Calculated properties

## MgB16N16 (R3m)
HISS results
band gap calculated with HISS: 2.93 eV
calculated excess of the smallest direct bandgap over the fundamental bandgap at the HISS level: 1.52 eV

## NaLiCdGeO4 (Pc)
HISS results
band gap calculated with HISS: 4.89 eV
calculated excess of the smallest direct bandgap over the fundamental bandgap at the HISS level: 0.13 eV

## Tl2GeO3 (Cmce)
HISS results
band gap calculated with HISS: 3.34 eV
calculated excess of the smallest direct bandgap over the fundamental bandgap at the HISS level: 0.15 eV

## Mg2ZnO3 (I4/mmm)
HISS results
band gap calculated with HISS: 5.40 eV
calculated excess of the smallest direct bandgap over the fundamental bandgap at the HISS level: 0.97 eV